Computed values

r2SCAN on HSE06 geometries gives Zr on Al's site next to a vacancy of N in wurtzite AlN [P63mc] (charge +1, spin 1/2, about Cs symmetry, nucleus: N with 4 Al at 1.88 to 1.89 Å, 3.7 Å from the atom with the most spin, mean of 2 alike) a quadrupolar coupling constant C$_Q$ for nitrogen-14 of 0.21 MHz and a Voronoi spin population of the atom of 0.032 electrons.